Computed values

Within HSE06, the InLaNi(10-10) surface (P-62m) (12.8 Å film) is found to have a near-Fermi-level density of states (DOS, window half-width ≈ 0.2 eV) of 0.644 states/eV per atom.

Within PBEsol, neutral antisite S on the Ag sublattice in AgLaS2SrTe (Cmcm) (36-atom cell, from the pure elements) is found to have an energy of formation of 1.44 eV.

the chalcopyrite CdSb2Sn(110) surface (4.6 Å film) was studied in HISS+SOC, where its calculated E_g (direct) equals 1.274 eV.

Within r2SCAN, Ga at the Pb position in PbZrO3 (lead zirconium oxide) (Imma) (1 in 8) (remark: doubtful: differences from other cells or methods may come from unequal k-meshes, smearings or other settings) is found to have a maximum spin magnetic moment on a single atom of 0.167 μ_B.

Within r2SCAN, Sc2Te3 (scandium(III) telluride) (C2/m) is found to have an E_f of -1.46 eV per atom.

Within MS1, the C6TaV5(010) surface (C2/m) (4.4 Å film) is found to have a near-Fermi-level density of states (DOS, window half-width ≈ 0.2 eV) of 0.629 states/eV per atom.

ordered Sb2Se1.5Te1.5 (Immm) was studied in r2SCAN, where its E_f equals 0.02 eV per atom.

A sheet of HfSSe (Cm) (1 layer) was studied in vdW-DF3-opt2, where its E_vac − E_CBM equals 5.21 eV.

A sheet of SSe5Zr3 (P31m) (1 layer) was studied in HSEsol, where its calculated electronic band gap equals 1.25 eV.

Within MACE-MPA-0 (machine-learned potential), Ge3Hf4Mo (I4/mcm) is found to have a volume per atom of 18.0 A^3/atom.

Within r2SCAN, Zn at the Cu position (next to 6 Cu and 6 Ti) in Al2CuTi (R-3m) (1 in 8) (remark: doubtful: the average over energy may be far from the value at the Fermi level itself, and can even change the other way) is found to have a near-Fermi-level density of states (DOS, window half-width ≈ 0.4 eV) of 0.705 states/eV per atom.

Within r2SCAN, the Au3CuIn(001) surface (Pmmn) (15.6 Å film) is found to have a vacuum work function of 4.19 eV.

CNRuV3 (C2) was studied in rev-vdW-DF2 (remark: doubtful: the average over energy may be far from the value at the Fermi level itself, and can even change the other way), where its near-Fermi-level density of states (DOS, window half-width ≈ 0.4 eV) equals 0.688 states/eV per atom.

Within r2SCAN, the (110) surface of Cs2SeCl6 (Fm-3m) (14.5 Å film) is found to have a valence band maximum below the vacuum level of 6.99 eV.

Zn5Te3Se2 (C2) was studied in WC, where its effective mass of electrons equals 0.09 mₑ.

Within LDA, a neutral Ta vacancy in Co2RuTa (I4/mmm) (32-atom cell) is found to have a near-Fermi-level density of states (DOS, window half-width ≈ 0.4 eV) of 1.292 states/eV per atom.